We ran HSE06 on r²SCAN geometries on an H atom (neighbours Ga at 1.62 Å (which has 4 O), In at 2.07 Å (6 O); nearest O at 2.35 and 2.58 Å) at an O vacancy with one H 3.4 Å away (charge 0; as H on metal; the missing O was bonded to 2 In and 2 Ga; the metals nearest to the vacant site are In at 2.2 Å, In at 2.3 Å, Zn at 2.4 Å, In at 2.7 Å and Ga at 3.2 Å) in a-In–Ga–Zn–O with cation ratio In:Ga:Zn = 2:3:1 (remark: a learned potential made the glass; this form is never the stable one in HSE06) and found that its s-like net spin within the atom's PAW radius is 0.001 electrons.

When an In atom (neighbours O at 2.05, 2.06, 2.06 and 2.11 Å; nearest metal Zn at 3.15 Å; 3.94 Å from the defect) at an O vacancy with one H 2.5 Å away (charge 0; as H on metal; the missing O was bonded to 1 In, 1 Ga and 1 Zn; the metals nearest to the vacant site are In at 2.0 Å, Zn at 2.2 Å, In at 2.6 Å, Ga at 3.1 Å and Zn at 3.1 Å) in a-InGaZnO<sub>4</sub> at a low density of 5.24 g/cm³ is calculated with DFT (r2SCAN) (remark: a learned potential made the glass; this form is never the stable one in HSE06), the s-like net spin within the atom's PAW radius is 0.001 electrons, the α minus β p-electron population in the atom's PAW sphere is 0.000 electrons and the d spin density integrated over the atom's PAW sphere is 0.000 electrons.